DFT results

- Ag2Li2S4Ti (#121), substitutional vanadium impurity at the Ti site, on 1 of 4 sublattice sites: hybrid DFT (HSE06) a-axis length 5.957 Å, unit cell dimension c 10.78 Å, average nearest-neighbor distance at the 4-coordinate dopant site 2.243 Å, lattice volume change on a per-atom basis -0.544 %
- L12 Pd3Ti (#221), substitutional Pt impurity at the Pd site, 4.17% Pt doping: DFT (r2SCAN) a-axis length 3.894 Å, average nearest-neighbor distance at the 12-coordinate dopant site 2.754 Å, lattice volume change on a per-atom basis 0.096 %